[r2SCAN] half-Heusler PtMgSb: shear modulus = 38 GPa, Young's modulus = 102 GPa
[r2SCAN+rVV10] rhombohedral Bi2GeTe4 [R3m, no. 160]: density = 7.28 g/cm³, energy above competing phases = 33 meV/atom, cohesive energy = 2.92 eV/atom; vs lab value: Bi2GeTe4 (trigonal, R-3m): density = 7.512 g/cm³ (X-ray density)
[r2SCAN] monoclinic BiPbPt [P2/m, no. 10]: volume = 26.8 Å³/atom
[PBEsol] V5Ga2C3 [R-3m], neutral Ga vacancy, Ga-rich: defect formation energy = 2.43 eV
[PBEsol] B20 CoSi: shear modulus = 128 GPa, Young's modulus = 326 GPa
[r2SCAN+rVV10] Sr4PtO6 [R-3c]: shear modulus = 58 GPa, Young's modulus = 147 GPa
[PBEsol] orthorhombic HfCaO3: volume = 12.6 Å³/atom
[GW (G0W0 from r2SCAN)] Sr5Ga6O14 [P21/c], start: r²SCAN: computed band gap = 5.63 eV
[r2SCAN] hexagonal InHf2N(10-11) [P63/mmc, no. 194]: work function = 3.87 eV
[r2SCAN, averaged at 300 K, over all directions] tetragonal VK3Se4 [I-42m, no. 121]: mean hole mass = 13.48 mₑ
[r2SCAN] orthorhombic GaCa2SbN4 [Pmn21, no. 31]: mean electron mass = 0.23 m_e
[r2SCAN+rVV10] orthorhombic PbIBr [Pnma, no. 62]: volume = 33.6 Å³/atom
[r2SCAN+rVV10] ZnIn2SnSb4 [I-4]: energy of formation = -0.14 eV/atom
[r2SCAN+rVV10] monoclinic Sc3BiTe2 [C2/m, no. 12]: density = 6.45 g/cm³, energy above competing phases = 51 meV/atom, cohesive energy = 4.52 eV/atom, states at Fermi level = 0.60 per eV per atom
[derived from HSE06, and from the study of doping limits (r2SCAN+rVV10, against HSE06's band edges)] Hg3BeTe4 [I-42m]: span between the two doping limits = 1.32 eV
[r2SCAN, without spin-orbit coupling, averaged at 300 K, over all directions] cubic Sc7LaAg8Cs16Br48 [Fm-3m, no. 225]: mean hole mass = 0.94 mₑ
[r2SCAN] orthorhombic TaTi2C3 [Pnma, no. 62]: volume = 10.5 Å³/atom
[r2SCAN] orthorhombic GaInZnO4(001) [Imma, no. 74]: surface energy = 1.13 J/m2
[r2SCAN] TiFe7 [Im-3m], (110) surface: surface energy = 2.42 J/m2
[HSE06] monoclinic PbCaCl4 [C2/m, no. 12]: computed band gap = 4.63 eV
[r2SCAN+rVV10] LaAg(CO3)2 [Pmc21]: bulk modulus = 84 GPa
[r2SCAN] hexagonal Be3Fe2B [P63/mmc, no. 194]: largest atomic moment = 2.45 μB, magnetisation = 1.12 T, size of the spin polarisation at Fermi level = 14 %, lead of parallel spins over the best other order = 108 meV per magnetic atom
[r2SCAN] tetragonal Rh2CuO4 [I41/amd, no. 141]: energy of formation = -0.86 eV/atom
[r2SCAN] orthorhombic V2BaO6(010) [C222, no. 21], atoms: as cut, against: SiC: semilocal ionisation energy = 5.32 eV, semilocal electron affinity = 2.02 eV
[r2SCAN] cubic Ir2In2O7(111) [Fd-3m, no. 227]: adsorption energy of whole H2O in r2SCAN = -1.02 eV
[the study of doping limits (r2SCAN+rVV10, against HSE06's band edges)] tetragonal BeCd3S4 [I-42m, no. 121]: n-type doping limit below the conduction-band bottom = -0.29 eV, p-type doping limit above the valence-band top = 0.00 eV, lower doping limit = -0.29 eV
[r2SCAN] tetragonal TaTi4C5 [I4/m, no. 87]: density = 6.94 g/cm³, energy above competing phases = -1 meV/atom, cohesive energy = 7.45 eV/atom, states at Fermi level = 0.20 per eV per atom
[r2SCAN] rhombohedral MoMg3O6 [R-3, no. 148]: bulk modulus = 146 GPa
[r2SCAN+U, quasi-harmonic to first order] trigonal MnCa2F6 [P-3m1, no. 164]: mean linear thermal expansion at 300 K by r2SCAN+U = 23.0 10⁻⁶/K, mean Grüneisen parameter at 300 K by r2SCAN+U = 2.26, thermal pressure coefficient at 300 K by r2SCAN+U = 6.38 MPa/K
[r2SCAN+rVV10] rhombohedral Zr4SrSe8 [R-3m, no. 166]: elongation of the equilibrium shape = 1, flatness of the equilibrium shape = 1.34, share of the equilibrium shape on its main form of face = 38 %, mean surface energy of the equilibrium shape = 0.54 J/m², formation energy of a 5 nm particle = -1.576 eV per atom, sphericity of the equilibrium shape = 0.91
[the study of adsorption in the RPA (on RPBE's orbitals and r2SCAN's structures)] tetragonal SnPd6Mg(201) [P4/mmm, no. 123], sites: 1: adsorption energy of C in the RPA = 2.22 eV
[r2SCAN] K2AuHg [P21/m], (10-1) surface: surface energy = 0.16 J/m2